[r2SCAN+rVV10] a shorted capacitor of polar (Pca21) HfO2 (001) between RuAl(110) electrodes, 8 cation planes thick, CsCl-type RuAl strained to fit the film, abrupt single-domain model, polarization counted from cubic fluorite, polarized from bottom to top, with one O moved from the film's outermost layer into the electrode at the top interface, one per 79 Å², neutral cell, planes counted from the interface that the polarization points away from (remark: not checked against measurements): out-of-plane polar cation-anion offset in cation plane 2 = 0.29 Å, out-of-plane polar cation-anion offset in cation plane 3 = 0.30 Å, out-of-plane polar cation-anion offset in cation plane 4 = 0.30 Å, out-of-plane polar cation-anion offset in cation plane 5 = 0.31 Å, out-of-plane polar cation-anion offset in cation plane 6 = 0.31 Å, out-of-plane polar cation-anion offset in cation plane 7 = 0.32 Å
[DFT-HSE06] monoclinic hafnium(IV) oxide [No. 14], (Lu_{Hf}–Ta_{Hf}) defect complex, charge +1, spin 1/2, about C1 symmetry, nucleus: Hf with 7 O at 2.06 to 2.18 Å, 2.16 Å from the atom with the most spin (remark: the isotropic part lacks core polarization): principal ¹⁷⁷Hf hyperfine value (smallest in size) = -15.5 MHz, principal ¹⁷⁷Hf hyperfine value (middle in size) = -16.6 MHz, principal ¹⁷⁷Hf hyperfine value (largest in size) = -18.2 MHz
[RPBE] P substituting for Ru at the coincidence interface of RuAl(110) with Ti-terminated TiN(111), one solute atom per 1.64 nm², matched at 13:21 surface cells, rotated by 11.3°, TiN strained by 1.7% and -1.2% (remark: not checked against measurements; an idealized interface, with no sites tried inside the TiN; a lower, rearranged form isn't counted): segregation energy from a substitutional site in bulk RuAl (negative if bound) (most stable site) = -0.67 eV
[DFT-r2SCAN] alpha-tin(II) oxide [No. 129], (N_{O}–H_{i}) defect complex, charge 0, C1 but nearly Cs symmetry, local vibrational mode: the 3rd highest of 4, a bend or wag of H across its bond to N: harmonic wavenumber = 646 cm-1, harmonic wavenumber (D in place of the defect's H) = 582 cm-1, harmonic wavenumber (¹⁵N in place of ¹⁴N at the defect's N) = 637 cm-1
[DFT-r2SCAN] gallium mononitride, (As_{N}–Zn_{Ga}) defect complex, lowest-energy structure taken separately for each charge (remark: not checked against measurements): relaxation volume (charge -1, Fermi level at the valence band top) = 18.0 Å³, relaxation volume (charge -1, Fermi level at the conduction band bottom) = 12.3 Å³, slope of the formation energy with tensile biaxial strain in the (001) plane (charge -1, Fermi level at the valence band top) = -296 meV/%, slope of the formation energy with tensile strain under uniaxial stress along [100] (charge -1, Fermi level at the valence band top, minimum over orientations) = -104 meV/%, slope of the formation energy with tensile strain under uniaxial stress along [100] (charge -1, Fermi level at the valence band top, maximum over orientations) = -98 meV/%
[DD-r2SCAN] ordered Hf0.5Zr0.5O2 [No. 7], (Ta_{Hf}–H_{i}) defect complex, total spin moment of 1 μB in the -1 charge state and 0 μB in the -2 charge state, with a metastable structure in the -2 charge state (remark: a lower electronic state was found; such values missed their lab check): vertical photoionization energy (electron release from charge -2) = 2.02 eV
[ωB97X-D3(BJ)] gas-phase abstraction Ru(PhEt)(chd) + F → Ru(cyclo[CH2CHCHCHCHCH])(PhEt) + HF, PhEt: ethylbenzene, chd: 1,3-cyclohexadiene: activation entropy at 298 K and 1 bar (from separated reactants, doublet path) = -129.5 J/(mol K), zero-point contribution to the activation enthalpy (from separated reactants, doublet path) = -7.3 kJ/mol
[ωB97M-V/SMD//B3LYP-D4] aqueous cleavage of the Si-C bond of Si(OH)3-CH2F (a cluster model of a low-k film, as made or after a plasma) by HF, associative attack at 1 molar etchant, with 3 more water molecules included explicitly (remark: this method missed its lab check): Gibbs energy of the reactant complex relative to the separated reactants (25 °C) = 17.2 kJ/mol, Gibbs energy of the first transition state relative to the separated reactants (Si-F forms and H transfer, 25 °C) = 54.3 kJ/mol, Gibbs energy of the intermediate relative to the separated reactants (adduct, 25 °C) = 30.0 kJ/mol, Gibbs energy of the second transition state relative to the separated reactants (Si-C breaks and H transfer, 25 °C) = 147.7 kJ/mol, Gibbs energy of the product complex relative to the separated reactants (25 °C) = -111.8 kJ/mol
[DFT-r2SCAN] rhombohedral perovskite lanthanum aluminium oxide, (H_{i}–H_{i}) defect complex, charge +2, Ci symmetry, local vibrational mode: the 2nd highest of 5, shared by the defect's H and H: harmonic wavenumber = 3399 cm-1, harmonic wavenumber (D in place of H at both of the defect's H) = 2474 cm-1
[B2GP-PLYP-D3(BJ)//ωB97X-D3(BJ)] gas-phase dissociative electron attachment e⁻ + NbF5(SMe2) → NbF4(SMe2)⁻ (as loosely held pieces) + F (remark: not checked against measurements): thermochemical threshold energy at 0 K = 4.39 eV
[optB86b-vdW on r2SCAN geometries] titanium carbosilicide [No. 194], vanadium diffusion via vacancies, Si-site substitutional–vacancy pair, vacancy also on the Si site: magnetic moment of V (in the lowest state) = 0 μB
[DD-r2SCAN + one-dimensional multiphonon theory with HSE06 coupling] baddeleyite (zirconium(IV) oxide), C_{i} defect, total spin moment of 0 μB in the +4 charge state and 1 μB in the +3 charge state, with a metastable structure in the +4 charge state (remark: one charge is never the lowest (negative U); the host also self-traps holes; the repulsion is overstated; depends on where the coupling is taken; such values missed their lab check badly, and real capture can be far faster): direct multiphonon capture cross-section at 300 K (hole capture at charge +3) = 1.1e-21 cm²
[r2SCAN+rVV10] Si-rich a-SiN:H with 13 at.% H (Si52N56H16 model), reaction Si-Si + HCl → Si-Cl + H-Si of one molecule with one Si-Si bond, at one representative 2.28 Å bond, attacked Si coordinated to 2 N and 2 Si, leaving Si coordinated to 2 N and 2 Si at 86°, 102° and 119° to that bond (remark: the glass is a bond-switching model; other bonds change too; the attacked bond doesn't fully break): zero-point correction to the reaction energy (from the free gas and the empty glass) = 0.08 eV
[DD-r2SCAN] elemental silicon, (S_{Si}–C_{i}) defect complex, lowest-energy structure taken separately for each charge: relaxation volume (charge +1, Fermi level at the valence band top) = 6.3 Å³, relaxation volume (charge +1, Fermi level at the conduction band bottom) = 3.6 Å³, slope of the formation energy with tensile biaxial strain in the (001) plane (charge +1, Fermi level at the valence band top, minimum over orientations) = -141 meV/%, slope of the formation energy with tensile biaxial strain in the (001) plane (charge +1, Fermi level at the valence band top, maximum over orientations) = 133 meV/%, slope of the formation energy with tensile strain under uniaxial stress along [110] (charge +1, Fermi level at the valence band top, minimum over orientations) = -77 meV/%, slope of the formation energy with tensile strain under uniaxial stress along [110] (charge +1, Fermi level at the valence band top, maximum over orientations) = 88 meV/%
[DFT-r2SCAN] amorphous In-Ga oxide (In:Ga = 2:1), O atom (bonded to 2 In and 1 Ga; 3.76 Å from the defect) at interstitial H (charge -1; as H on metal; nearest metals Ga at 1.6 Å, In at 2.3 Å, In at 2.9 Å, In at 3.5 Å and In at 3.6 Å) (remark: not checked against measurements; a learned potential made the glass; usually not the lowest form at this charge; includes a lasting rearrangement of the glass; without the cell's charged background, about 0.2 eV higher per unit of positive charge; with the core hole its sign may differ): initial-state O 1s binding-energy shift (relative to its element's mean in the defect-free film) = -0.26 eV, initial-state O 1s binding-energy shift (relative to the same atom without the defect) = -0.16 eV
[rev-vdW-DF2] MoH2(EtCp)2 adsorbed on Mo(110) precovered with 9.1 NH per nm², cell cross-section 1.75 nm^2 (remark: this method missed its lab check on clean surfaces; the layer rearranges into a higher form than its reference, and a lower one may exist; an adsorbate's ring lies on the surface, and has nearly left its metal; it may split as it lands; the layer has a lower arrangement that the search missed): change in adsorption energy from the clean surface (positive if weaker) = 2.36 eV
[LAK on r2SCAN geometries] amorphous In-Zn oxide (In:Zn = 5:1), O atom (bonded to 3 In at 2.08 to 2.20 Å), defect-free, quenched sample 7 (remark: such values missed their lab check; a learned potential made the glass): quadrupole coupling C_Q of ¹⁷O = 3.02 MHz
[r2SCAN on HSE06 geometries] corundum (aluminum(III) oxide), (Hf_{Al}–Si_{Al}) defect complex, charge +1, spin 1/2, about C3 symmetry, nucleus: Al with 6 O at 1.81 to 2.01 Å, 3.8 Å from the atom with the most spin, mean of 3 alike (remark: this charge is never the stable one; the isotropic part lacks core polarization): isotropic ²⁷Al hyperfine coupling a = 9.81 MHz, axial ²⁷Al hyperfine coupling b (A∥ = a + 2b) = 0.91 MHz
[HSE06-D3(BJ)//r2SCAN+rVV10] (101) surface of α-cristobalite SiO2 with 4.9 Q³ silanols per nm², reaction O-SiH2I* + O → O-SiHI* + OH (hydrogen abstraction by a radical; following O-H* + SiH2I2 → O-SiH2I* + HI; the grafted Si is bonded to one O of the surface), slab area 1.63 nm² per cell (remark: not checked against measurements; a structure isn't fully relaxed): reaction energy (from the separated reactants to the adsorbed products, before desorption) = -1.01 eV, desorption energy of the gaseous product = 0.34 eV
[DFT-PBEsol] Ir-substituting Ni at the [001] symmetric tilt Σ5 (310) grain boundary in CsCl-type IrAl, 1 solute atom per 0.85 nm² (remark: not checked against measurements): Rice-Wang change in the work of separation per solute atom (negative if embrittling) (solute left where the cleavage finds it) = -0.02 eV
[DFT-r2SCAN] layered hexagonal (held flat) AlN with Mg on 12.5% of the cation sites and Zr on 12.5% of the cation sites, with the dopants confined to every second basal plane, no external stress, supercell composition Al36Mg6Zr6N48 (remark: not checked against measurements): energy relative to the wurtzite phase = 162.5 meV per formula unit
[BEEF-vdW on rescaled rev-vdW-DF2 geometries] one Pd atom filling a single Cu vacancy 1.0 Å beneath the Al-terminated (001) facet of CuAl2 (θ) (remark: the same calculation in rev-vdW-DF2 missed its lab check on pure metals): substitution energy (Pd taken from solid Pd, Cu returned to solid Cu) = -1.29 eV, segregation energy (from the like site 3.5 Å deep, negative if this site is favored) = -0.17 eV
[RPBE on rescaled r2SCAN geometries] an extra N atom in amorphous Ta50Si20N30, mean over cells, most stable site half filled in equilibrium with ideal N2 gas (remark: not checked against measurements; the glass itself settled at a site, which makes this unsure; a learned potential made the glass): log10 of the gas pressure in bar (25 °C) = -21.4, log10 of the gas pressure in bar (100 °C) = -15.3, log10 of the gas pressure in bar (400 °C) = -4.4
[DFT-r2SCAN] Ru substituting for Al at the coincidence interface of Al3Sc(111) with Ru(0001), one solute atom per 0.87 nm², matched at 3:13 surface cells, rotated by 16.1°, Ru strained by 2.7% and 2.7% (remark: this method missed its lab check; an idealized interface, with no sites tried inside the Ru; the conductor would break within itself first): Rice-Wang change in the work of separation per solute atom (negative if embrittling) (solute on the Al3Sc fracture surface) = 0.38 eV, change in the work of separation per area (solute on the Al3Sc fracture surface) = 0.07 J/m²
[LC-ωPBE-D3(BJ)/SMD//B3LYP-D4] Ge(OH)3-OSiH3 + HF2⁻ reaction (aqueous, Ge-O cleavage, SiGe oxide cluster model), no further explicit waters, etchant at 1 mol/L, associative path (remark: this method missed its lab check; with so few waters the barrier may be far off): Gibbs energy barrier at 25 °C (largest rise from the reactants or any minimum reached first) = 31.7 kJ/mol, log10 of the Eyring rate per bond in s⁻¹ (25 °C, 1 mol/L of etchant) = 7.2
[harmonic transition-state theory on RPBE//rev-vdW-DF2] reaction Ru(cymene)(tmm)* → Ru(cyclo[C(C(CH3)2)CHCHC(CH3)CHCH])(tmm)* + H* on Ru(0001) precovered with 1.9 tmm per nm², 1.59 nm² cell, cymene: p-cymene, tmm: trimethylenemethane (remark: the barrier may be too high, as the path starts above the reactants' lowest state; any barrier to entering the layer is left out; may be too fast, as any rise to the separated fragments isn't counted): log10 of the reaction probability per collision from the gas (300 °C, if the layer doesn't block it) = -37.7
[optB86b-vdW on r2SCAN geometries] ZrN [Fm-3m], Os on N's site, rich limits set by the pure elements or spontaneous vacancies, ignoring other compounds (remark: not checked against measurements): solution energy (Zr-rich, Os from bulk Os) = 4.63 eV, solution energy (N-rich, Os from bulk Os) = 7.45 eV
[r2SCAN+rVV10] F-covered bixbyite Y2O3(111) with 3.1 F atoms per nm², top Y atom (originally bonded to 3 O and 3 F) carrying 2 NMe2 (the surface has 2 F fewer), 1.94 nm^2 surface supercell (remark: a state may be metastable): Bader charge of the Y atom = 2.19 e, total Bader charge of the ligands = -1.53 e, outward displacement of the Y atom = 0.12 Å, length of the Y atom's shortest bond to the surface = 2.17 Å, number of the Y atom's remaining bonds to the surface = 4
[r2SCAN + one-dimensional multiphonon theory with HSE06 coupling] beta-Ga2O3 [C2/m], Zn on Ga's site, on the Ga site with 4 O neighbours at a mean 1.84 Å, net spin 1 μB at charge 0 and 0 μB at charge -1, in a metastable form at charge -1 (remark: the host also self-traps holes; from an extrapolated curve; near or past the s-wave limit, so it only shows fast capture; such values missed their lab check badly, and real capture can be far faster): direct multiphonon capture cross-section at 300 K (hole capture at charge -1) = 2.6e-14 cm²
[r2SCAN+rVV10//rev-vdW-DF2] the reaction cyclo[CH(O)CHCHCHCH]* → (Cp)* + O* on Cu(111) (remark: not checked against measurements): reaction energy (each species adsorbed separately) = -0.79 eV
[HSE06 (partly with r2SCAN force constants) + T-matrix] indium monoarsenide, Al_{In} defect, charge-neutral (remark: not checked against measurements): lowest resonant phonon-scattering frequency (sharp or broad, from the scattering phase shifts) = 2.0 THz
[r2SCAN+rVV10//rev-vdW-DF2] TiF adsorbed on Al-terminated γ-TiAl(110) precovered with 17.5 Al per nm², cell cross-section 1.37 nm^2 (remark: the same calculation in rev-vdW-DF2 missed its lab check on clean surfaces; the slab's lower magnetic state isn't used): formation energy (against Ti(s), HF(g) and H2(g)) = -1.83 eV